Calculated properties

When Rb$_2$ZrF$_6$ (rubidium hexafluorozirconate) [P$\bar{3}$m1] is calculated with DFT (PBEsol), the highest phonon frequency at q = 0 for the cell used in the calculation is 566.1 1/cm. We ran DFT-LDA on InAl5N3P3 [P1] and found that its cell volume per atom is 15.2 Å^3/atom. We ran LAK on a (11$\bar{2}$0)-oriented CaGaGeH surface [P3m1] (d$_{slab}$ = 10.4 Å) and found that its calculated band gap is 0.68 eV. We ran DFT (PBEsol) on Sr$_5$CdO$_6$ [Pmmm] and found that its calculated maximum bandgap in the neighbourhood of the Fermi energy is 2.184 eV and its calculated energy gap between occupied and unoccupied states is 2.184 eV.